DFT results

Task: estimate the CCSD(T)//ωB97X-D3(BJ) result for InBr<sub>2</sub>⁺ formation from gas-phase InHBr<sub>2</sub> (e⁻ + InHBr<sub>2</sub> → InBr<sub>2</sub>⁺ + H + 2e⁻) (remark: not checked against measurements).
Answer: reaction threshold energy from thermochemistry at 0 K 10.61 eV

Task: estimate the PBE0-D3(BJ)//ωB97X-D3(BJ) result for dissociative electron attachment to gas-phase GeFCl<sub>2</sub> yielding Cl⁻ and GeFCl (remark: not checked against measurements).
Answer: reaction threshold energy from thermochemistry at 0 K -1.61 eV

Task: estimate the PBE0-D3(BJ)//ωB97X-D3(BJ) result for the gas-phase ion-pair formation e⁻ + AlMe(NEtMe) → Al(NEtMe)⁺ + CH3⁻ + e⁻ (remark: not checked against measurements).
Answer: reaction threshold energy from thermochemistry at 0 K 9.40 eV

Task: estimate the ωB97M-V//ωB97X-D3(BJ) result for the gas-phase ion-pair formation e⁻ + AlMePh → AlMe⁺ + Ph⁻ + e⁻ (remark: not checked against measurements).
Answer: reaction threshold energy from thermochemistry at 0 K 8.82 eV